Calculated properties

formula; symmetry; case; theory; remark; result
ruthenium; Fm-3m, No. 225; isobaric, 8 GPa hydrostatic pressure; r2SCAN; -; lattice constant a 3.756 Å
monoclinic HfO2; P21/c; Sn on Hf's site next to W on Hf's site, charge +1, spin 1/2, about C1 symmetry, nucleus: Hf with 7 O at 2.04 to 2.29 Å, 3.42 Å from the atom with the most spin; DD-PBE0 on HSE06 geometries; "hardly checked against measurements for such a metal; the isotropic part lacks core polarization"; "isotropic ¹⁷⁷Hf hyperfine coupling a 5.98 MHz; axial ¹⁷⁷Hf hyperfine coupling b (A∥ = a + 2b) 0.59 MHz"